{"formula": "Pd8SnPb3", "sg": "Pm", "xc": "PET-MAD-S 1.6 (machine-learned potential)", "vt (polycrystal) [km/s]": 1.270, "θD from the mean sound velocity [K]": 164.3}
{"formula": "Mg4Ag4BiSb3", "sg": "I4mm", "xc": "MACE-MPA-0 (machine-learned potential)", "vt (polycrystal) [km/s]": 1.406, "θD from the mean sound velocity [K]": 166.6}
{"formula": "Cu8Ni4In3Sn", "sg": "I4mm", "xc": "PET-OMat-S (machine-learned potential)", "vt (polycrystal) [km/s]": 2.049, "θD from the mean sound velocity [K]": 286.4}
{"formula": "Rb2KNb3O9", "sg": "P3m1", "xc": "PBEsol", "vt (polycrystal) [km/s]": 2.621, "θD from the mean sound velocity [K]": 371.2}
{"formula": "FeCoPt5Ni3", "sg": "Cm", "xc": "EAM (force field)", "vt (polycrystal) [km/s]": 1.856, "θD from the mean sound velocity [K]": 267.3}
{"formula": "BaFeNiP2O8", "sg": "R3", "xc": "CHGNet 0.3.0 (machine-learned potential)", "vt (polycrystal) [km/s]": 2.527, "θD from the mean sound velocity [K]": 359.0}
{"formula": "Bi3SbAsSe2", "sg": "P-1", "xc": "PET-MAD-S 1.6 (machine-learned potential)", "vt (polycrystal) [km/s]": 1.433, "θD from the mean sound velocity [K]": 151.6}
{"formula": "MgZnAgF5", "sg": "Cmc21", "xc": "PET-MAD-S 1.6 (machine-learned potential)", "vt (polycrystal) [km/s]": 2.271, "θD from the mean sound velocity [K]": 326.7}
{"formula": "Cs2Ca2H2Cl3F", "sg": "Fmmm", "xc": "HISS", "vt (polycrystal) [km/s]": 2.421, "θD from the mean sound velocity [K]": 272.0}
{"formula": "ordered Ga2SiSe0.5S0.5", "sg": "I-4", "xc": "PET-OMat-S (machine-learned potential)", "vt (polycrystal) [km/s]": 3.015, "θD from the mean sound velocity [K]": 349.3}
{"formula": "ordered Cd0.2Zn0.8Se0.2S0.6Te0.2", "sg": "C2", "xc": "Stillinger-Weber (force field)", "vt (polycrystal) [km/s]": 2.541, "θD from the mean sound velocity [K]": 297.3}
{"formula": "La8P4Se2S", "sg": "C2/m", "xc": "PET-OMat-S (machine-learned potential)", "vt (polycrystal) [km/s]": 2.469, "θD from the mean sound velocity [K]": 266.2}